Relaxed structures from a DFT study of CH adsorbed on Al/Cu-terminated θ-CuAl2(101)

They can include metastable forms and reference structures, such as a clean host or a free molecule. Learned potentials proposed many of the starting structures, and made any amorphous part.

A slab (Al48CCu24H), relaxed in rev-vdW-DF2 with the first 30 atoms held:
74
Lattice="12.0884 0 0 -3.0221 11.6434 0 0 0 22.5" pbc="T T F"
Al 3.979 2.763 6
Al 10.023 2.763 6
Al 0.957 6.644 6
Al 7.001 6.644 6
Al -2.065 10.525 6
Al 3.979 10.525 6
Cu 0 1.254 6.348
Cu 6.044 1.254 6.348
Cu 3.022 5.135 6.348
Cu 9.066 5.135 6.348
Cu 0 9.016 6.348
Cu 6.044 9.016 6.348
Al 0.957 3.626 6.696
Al 7.001 3.626 6.696
Al 3.979 7.507 6.696
Al 10.023 7.507 6.696
Al 0.957 11.388 6.696
Al 7.001 11.388 6.696
Al 2.065 1.235 7.896
Al 8.11 1.235 7.896
Al -0.957 5.116 7.896
Al 5.088 5.116 7.896
Al 2.065 8.997 7.896
Al 8.11 8.997 7.896
Cu 3.022 3.607 8.244
Cu 9.066 3.607 8.244
Cu 0 7.488 8.244
Cu 6.044 7.488 8.244
Cu 3.022 11.369 8.244
Cu 9.066 11.369 8.244
Al 5.049 2.062 8.57
Al 11.133 2.087 8.586
Al 2.029 5.965 8.591
Al 8.101 5.955 8.617
Al 5.062 9.846 8.574
Al -0.964 9.854 8.58
Al 6.963 3.534 9.666
Al 3.978 7.449 9.746
Al 10.011 7.457 9.75
Al 7.011 11.312 9.727
Al 0.979 3.566 9.758
Al 0.969 11.325 9.762
Cu 9.084 2.003 10.077
Cu -0.081 5.889 10.15
Cu 6.037 5.943 10.13
Cu 3.009 9.81 10.14
Cu 9.078 9.829 10.142
Cu 3.045 2.067 10.172
Al 6.989 8.362 10.44
Al 1.005 0.513 10.493
Al 7.035 0.495 10.489
Al 4.039 4.375 10.533
Al 0.977 8.256 10.489
Al 9.825 4.329 10.855
Al 11.114 1.959 11.637
Al 2.046 5.88 11.635
Al 5.039 9.767 11.65
Al 5.126 2.029 11.666
Al -0.956 9.794 11.653
Al 7.848 6.262 11.89
Cu 3.091 0.448 12.038
Cu 9.103 0.417 12.017
Cu 0.01 4.329 12.026
Cu 6.18 4.334 12.035
Cu 3.051 8.196 12.02
Cu 9.141 8.279 12.051
Al 1.672 2.538 12.348
Al 7.875 2.527 12.265
Al 4.726 6.45 12.332
Al -1.035 6.761 12.333
Al 7.734 10.319 12.337
C 8.429 4.464 12.404
Al 1.717 10.308 12.353
H 8.855 4.592 13.42

A slab (Al48CCu24H), relaxed in rev-vdW-DF2 with the first 30 atoms held:
74
Lattice="12.0884 0 0 -3.0221 11.6434 0 0 0 22.5" pbc="T T F"
Al 3.979 2.763 6
Al 10.023 2.763 6
Al 0.957 6.644 6
Al 7.001 6.644 6
Al -2.065 10.525 6
Al 3.979 10.525 6
Cu 0 1.254 6.348
Cu 6.044 1.254 6.348
Cu 3.022 5.135 6.348
Cu 9.066 5.135 6.348
Cu 0 9.016 6.348
Cu 6.044 9.016 6.348
Al 0.957 3.626 6.696
Al 7.001 3.626 6.696
Al 3.979 7.507 6.696
Al 10.023 7.507 6.696
Al 0.957 11.388 6.696
Al 7.001 11.388 6.696
Al 2.065 1.235 7.896
Al 8.11 1.235 7.896
Al -0.957 5.116 7.896
Al 5.088 5.116 7.896
Al 2.065 8.997 7.896
Al 8.11 8.997 7.896
Cu 3.022 3.607 8.244
Cu 9.066 3.607 8.244
Cu 0 7.488 8.244
Cu 6.044 7.488 8.244
Cu 3.022 11.369 8.244
Cu 9.066 11.369 8.244
Al 5.074 2.085 8.581
Al 11.124 2.085 8.596
Al 2.03 5.973 8.593
Al 8.1 5.963 8.583
Al -0.967 9.84 8.608
Al 5.071 9.845 8.621
Al 0.969 3.578 9.748
Al 7.01 3.558 9.745
Al 0.974 11.345 9.747
Al 3.981 7.444 9.761
Al 10.012 7.45 9.807
Al 7.028 11.315 9.787
Cu 9.062 2.028 10.133
Cu 3.014 2.053 10.138
Cu 6.028 5.931 10.139
Cu 9.075 9.793 10.142
Cu -0.028 5.951 10.173
Cu 2.979 9.802 10.164
Al 1 0.471 10.497
Al 7.031 0.487 10.503
Al 10.053 4.339 10.465
Al 3.989 4.385 10.498
Al 7.029 8.282 10.513
Al 0.773 8.346 10.614
Al 5.091 2.019 11.626
Al 8.075 5.828 11.581
Al 2.022 5.888 11.62
Al 11.086 1.988 11.675
Al 5.086 9.781 11.694
Cu 9.088 0.434 12.041
Cu 3.115 0.506 12.034
Cu 0.032 4.279 12.021
Cu 6.066 4.319 12.024
Cu 3.021 8.202 12.027
Cu 9.026 8.111 12.136
Al -1.153 9.97 12.111
Al 1.694 2.537 12.339
Al 7.741 2.547 12.336
Al 4.67 6.401 12.346
Al 1.658 10.317 12.349
Al -1.44 6.255 12.367
Al 8.055 10.719 12.415
C 9.414 9.681 13.317
H 9.471 9.481 14.395

A slab (Al48CCu24H), relaxed in rev-vdW-DF2 with the first 30 atoms held:
74
Lattice="12.0884 0 0 -3.0221 11.6434 0 0 0 22.5" pbc="T T F"
Al 3.979 2.763 6
Al 10.023 2.763 6
Al 0.957 6.644 6
Al 7.001 6.644 6
Al -2.065 10.525 6
Al 3.979 10.525 6
Cu 0 1.254 6.348
Cu 6.044 1.254 6.348
Cu 3.022 5.135 6.348
Cu 9.066 5.135 6.348
Cu 0 9.016 6.348
Cu 6.044 9.016 6.348
Al 0.957 3.626 6.696
Al 7.001 3.626 6.696
Al 3.979 7.507 6.696
Al 10.023 7.507 6.696
Al 0.957 11.388 6.696
Al 7.001 11.388 6.696
Al 2.065 1.235 7.896
Al 8.11 1.235 7.896
Al -0.957 5.116 7.896
Al 5.088 5.116 7.896
Al 2.065 8.997 7.896
Al 8.11 8.997 7.896
Cu 3.022 3.607 8.244
Cu 9.066 3.607 8.244
Cu 0 7.488 8.244
Cu 6.044 7.488 8.244
Cu 3.022 11.369 8.244
Cu 9.066 11.369 8.244
Al 5.078 2.092 8.591
Al 11.116 2.076 8.591
Al 2.068 5.983 8.586
Al 8.08 5.964 8.577
Al -0.982 9.82 8.572
Al 5.059 9.847 8.596
Al 0.951 3.597 9.726
Al 10.023 7.417 9.731
Al 7.033 3.565 9.767
Al 3.988 7.471 9.76
Al 0.952 11.345 9.756
Al 7.008 11.314 9.764
Cu 3.012 2.057 10.133
Cu -0.002 5.933 10.125
Cu 6.027 5.921 10.148
Cu 9.039 9.762 10.139
Cu 9.089 2.033 10.175
Cu 2.979 9.827 10.171
Al 1.018 0.388 10.406
Al 6.99 0.496 10.527
Al 3.98 4.395 10.496
Al 10.054 4.382 10.507
Al 1.028 8.204 10.479
Al 6.982 8.244 10.488
Al 8.063 5.862 11.638
Al -0.995 9.587 11.616
Al 5.021 9.752 11.636
Al 4.987 1.991 11.678
Al 2.02 5.843 11.704
Al 11.127 2.023 11.824
Cu 9.102 0.429 12.036
Cu 6.06 4.294 12.022
Cu -0.004 4.377 12.028
Cu 3.034 8.178 12.044
Cu 9.055 8.169 12.032
Cu 2.926 0.393 12.051
C 0.79 1.004 12.308
Al 1.768 2.754 12.296
Al -1.356 6.432 12.335
Al 4.683 6.391 12.331
Al 7.619 10.189 12.344
Al 1.592 10.255 12.341
Al 7.664 2.484 12.374
H 0.482 0.344 13.136

A slab (Al48CCu24H), relaxed in rev-vdW-DF2 with the first 30 atoms held:
74
Lattice="12.0884 0 0 -3.0221 11.6434 0 0 0 22.5" pbc="T T F"
Al 3.979 2.763 6
Al 10.023 2.763 6
Al 0.957 6.644 6
Al 7.001 6.644 6
Al -2.065 10.525 6
Al 3.979 10.525 6
Cu 0 1.254 6.348
Cu 6.044 1.254 6.348
Cu 3.022 5.135 6.348
Cu 9.066 5.135 6.348
Cu 0 9.016 6.348
Cu 6.044 9.016 6.348
Al 0.957 3.626 6.696
Al 7.001 3.626 6.696
Al 3.979 7.507 6.696
Al 10.023 7.507 6.696
Al 0.957 11.388 6.696
Al 7.001 11.388 6.696
Al 2.065 1.235 7.896
Al 8.11 1.235 7.896
Al -0.957 5.116 7.896
Al 5.088 5.116 7.896
Al 2.065 8.997 7.896
Al 8.11 8.997 7.896
Cu 3.022 3.607 8.244
Cu 9.066 3.607 8.244
Cu 0 7.488 8.244
Cu 6.044 7.488 8.244
Cu 3.022 11.369 8.244
Cu 9.066 11.369 8.244
Al 5.071 2.09 8.577
Al 11.114 2.091 8.573
Al 2.04 5.966 8.597
Al 8.115 5.977 8.623
Al 5.081 9.84 8.591
Al -0.973 9.859 8.557
Al 0.969 3.562 9.742
Al 7.003 3.573 9.735
Al 0.965 11.337 9.746
Al 7.006 11.352 9.73
Al 4.002 7.431 9.757
Al 10.055 7.473 9.79
Cu 3.016 2.049 10.131
Cu 9.049 2.045 10.136
Cu 3.017 9.807 10.147
Cu 9.053 9.811 10.148
Cu -0.024 5.933 10.187
Cu 6.087 5.944 10.198
Al 0.964 0.521 10.483
Al 6.998 0.519 10.503
Al 3.979 4.387 10.505
Al 9.994 4.377 10.461
Al 0.979 8.246 10.523
Al 7.012 8.292 10.469
Al -0.947 9.836 11.542
Al 5.027 1.988 11.67
Al 11.086 1.985 11.652
Al 2.023 5.882 11.678
Al 5.071 9.782 11.651
Al 8 5.7 11.907
Cu 3.056 0.441 12.024
Cu 9.06 0.457 12.025
Cu 0.077 4.242 12.004
Cu 5.988 4.266 12.044
Cu 3.066 8.199 12.025
Cu 9.098 8.339 12.079
Al 7.726 2.571 12.326
Al 1.695 10.313 12.343
Al 7.752 10.411 12.317
Al 1.703 2.501 12.354
Al -1.317 6.193 12.408
Al 4.69 6.401 12.353
C 9.078 6.739 13.183
H 8.856 6.827 14.253

A slab (Al48CCu24H), relaxed in rev-vdW-DF2 with the first 30 atoms held:
74
Lattice="12.0884 0 0 -3.0221 11.6434 0 0 0 22.5" pbc="T T F"
Al 3.979 2.763 6
Al 10.023 2.763 6
Al 0.957 6.644 6
Al 7.001 6.644 6
Al -2.065 10.525 6
Al 3.979 10.525 6
Cu 0 1.254 6.348
Cu 6.044 1.254 6.348
Cu 3.022 5.135 6.348
Cu 9.066 5.135 6.348
Cu 0 9.016 6.348
Cu 6.044 9.016 6.348
Al 0.957 3.626 6.696
Al 7.001 3.626 6.696
Al 3.979 7.507 6.696
Al 10.023 7.507 6.696
Al 0.957 11.388 6.696
Al 7.001 11.388 6.696
Al 2.065 1.235 7.896
Al 8.11 1.235 7.896
Al -0.957 5.116 7.896
Al 5.088 5.116 7.896
Al 2.065 8.997 7.896
Al 8.11 8.997 7.896
Cu 3.022 3.607 8.244
Cu 9.066 3.607 8.244
Cu 0 7.488 8.244
Cu 6.044 7.488 8.244
Cu 3.022 11.369 8.244
Cu 9.066 11.369 8.244
Al 5.066 2.074 8.592
Al 11.103 2.075 8.588
Al 2.046 5.951 8.609
Al 8.102 5.969 8.584
Al -0.972 9.85 8.581
Al 5.063 9.852 8.589
Al 3.993 7.442 9.739
Al 10.04 7.465 9.737
Al 0.967 11.316 9.745
Al 0.95 3.556 9.771
Al 7.008 3.562 9.75
Al 7 11.333 9.756
Cu 3.01 2.048 10.133
Cu 9.019 2.031 10.139
Cu 6.053 5.921 10.125
Cu 2.992 9.767 10.148
Cu 9.048 9.823 10.144
Cu 0.013 5.899 10.176
Al 6.991 0.463 10.511
Al 4.003 4.407 10.458
Al 10.017 4.359 10.52
Al 6.995 8.271 10.499
Al 0.97 0.523 10.556
Al 0.96 8.181 10.559
Al 11.058 1.949 11.643
Al -0.998 9.751 11.623
Al 5.044 1.982 11.667
Al 8.055 5.901 11.654
Al 5.026 9.735 11.667
Al 1.991 5.85 11.932
Cu 3.07 0.397 12.02
Cu 9.045 0.406 12.037
Cu 6.055 4.307 12.02
Cu 3.044 8.14 12.043
Cu 9.056 8.211 12.019
Cu -0.121 4.254 12.1
Al 7.691 2.506 12.342
Al -1.373 6.454 12.297
Al 4.804 6.479 12.329
Al 1.665 10.242 12.333
Al 7.697 10.296 12.345
Al 2.057 2.646 12.353
C 1.603 4.345 13.148
H 1.567 4.468 14.24
